DFT results

Compound; Method; Work of separation [J/m²]; Shortest distance across [Å]; Interface dipole [eV]
tetragonal AlGaAs2(100) [zincblende (110)] on top of rhombohedral RbLuS2(10-14); r2SCAN+rVV10; 0.70; 2.30; 1.56